formula, functional, remark, result
Ga0.625Al0.375N/GaN interface on GaN(10−10), HSE06 + spin-orbit coupling, this method failed a lab check: barrier for holes, valence band offset E_v(Ga0.625Al0.375N) − E_v(GaN) -0.232 eV
Co3Mo electrode on HfO2, r²SCAN with HSE06 band edges, a learned potential made the glass; doubtful, Schottky barrier height for holes 3.688 eV